When an In atom (bonded to 5 O; 2.72 Å from the defect) at an O vacancy (charge +2; the missing O was bonded to 1 In, 1 Ga and 1 Zn; nearest metals Zn at 2.2 Å, Ga at 2.5 Å, In at 2.7 Å, Ga at 3.2 Å and In at 3.4 Å) in a-InGaZnO4 model prepared by cooling at 3 K/ps is calculated with HSE06 on r2SCAN geometries (remark: such values missed their lab check, which had only other elements; a learned potential made the glass), the C_Q(¹¹⁵In) is -487 MHz.